DFT results

Compound & Space group & System & Method & Remark & a$_{iso}$(⁷³Ge) [MHz] & ⁷³Ge anisotropic hf coupling A$_{aniso}$ (A∥ = A$_{iso}$ + 2A_aniso) [MHz] \\
\hline
α-quartz GeO2 & P3121 & F on O's site next to a vacancy of Ge, charge 0, spin 1/2, about C1 symmetry, nucleus: Ge with 4 O at 1.74 to 1.77 Å, 1.77 Å from the atom with the most spin & PBEsol on HSE06 geometries & the isotropic part lacks core polarization & 25.3 & -0.51 \\
diamond-cubic Ge & Fd-3m & N on Ge's site next to a vacancy of Ge, at the measured lattice, charge 0, spin 1/2, about Cs symmetry, nucleus: Ge with 4 Ge at 2.45 to 2.46 Å, 4.13 Å from the atom with the most spin & HSE06 & probably depends on the cell's size; sensitive to the k-mesh; rough, as it's sensitive to the k-mesh; the isotropic part lacks core polarization & -6.71 & -2.25 \\
zinc-blende SiGe & - & vanadium interstitial, an ordered alloy, charge +1, spin 2, about Td symmetry, nucleus: Ge with 4 Si at 2.40 Å, 6.21 Å from the atom with the most spin, mean of 24 alike & DD-PBE0 on HSE06 geometries & the ground state is unsure; a mean over unlike nuclei or directions; the isotropic part lacks core polarization & -0.75 & -0.05 \\
cubic Y2O3 & Ia-3 & Ge on Y's site next to Si on Y's site, charge +1, spin 1/2, on the Y site with 6 O at a mean 2.28 Å and the Y site with 6 O at a mean 2.28 Å, about C1 symmetry, nucleus: Ge with 3 O at 1.82 to 1.89 Å, part of the defect and with the most spin & DD-PBE0 on HSE06 geometries & this charge is never the stable one; the isotropic part lacks core polarization & -781 & -17.2 \\